- HgTa₂O₆ in Pnma: DFT-r2SCAN formation enthalpy -2.5 eV per atom
- ReAl₂Si in P4₂/mnm: DFT-r2SCAN ρ 6.30 g/cm³, energy above the convex hull of competing phases 168 meV/atom, atomization energy per atom 5.08 eV per atom